Within MS-PBEl, monoclinic Sn2PtS4Se2 (No. 8) (remark: doubtful: it includes the strain energy of another functional's geometry) is found to have a formation energy of -0.33 eV per atom.
Ba2Cu3Se2O2 (I4/mmm) was studied in vdW-DF2 (remark: doubtful: it includes the strain energy of another functional's geometry), where its formation energy equals -1.35 eV per atom.
tetragonal TaAg4 (No. 87) was studied in r2SCAN+SOC, where its formation energy equals 0.41 eV per atom.
tetragonal Ga6AlN7 (No. 119) was studied in DFT (LDA) (remark: doubtful: it includes the strain energy of another functional's geometry), where its formation energy equals -0.91 eV per atom.
Within PET-OMat-S (machine-learned potential), orthorhombic CsTl2NbTe2Se2 (No. 42) is found to have a formation energy of -0.67 eV per atom.
SnSi2N4 (P21/m) was studied in PBEsol+D3, where its formation energy equals -0.83 eV per atom.
monoclinic Cd6S4TeSe (No. 5) was studied in WC (remark: doubtful: it includes the strain energy of another functional's geometry), where its formation energy equals -0.46 eV per atom.
Within DFT-r2SCAN, orthorhombic Ag2InAsSe4 (No. 39) is found to have a formation energy of -0.26 eV per atom.
cubic Ca2PdAu (No. 225) was studied in DFT-HSE06 (remark: doubtful: it includes the strain energy of another functional's geometry), where its formation energy equals -0.74 eV per atom.
Within optPBE-vdW, monoclinic Pt4CuGa (No. 12) (remark: doubtful: it includes the strain energy of another functional's geometry) is found to have a formation energy of -0.29 eV per atom.
Within DFT-PBEsol, monoclinic Cs4TeSSe4 (No. 8) is found to have a formation energy of -0.84 eV per atom.
Within DFT-PBEsol, orthorhombic YTaN2O (No. 46) is found to have a formation energy of -2.06 eV per atom.
tetragonal WPt3CuAg (No. 139) was studied in DFT-PBEsol, where its formation energy equals -0.15 eV per atom.
Within rVV10, W2O3I4 (C2/m) is found to have a formation energy of -1.37 eV per atom.
Ba8ZnHg3As2P6 (P1) was studied in DFT-r2SCAN (remark: doubtful: it includes the strain energy of another functional's geometry), where its formation energy equals -1.02 eV per atom.
orthorhombic Y8ON5 (No. 65) was studied in DFT-r2SCAN, where its formation energy equals -1.84 eV per atom.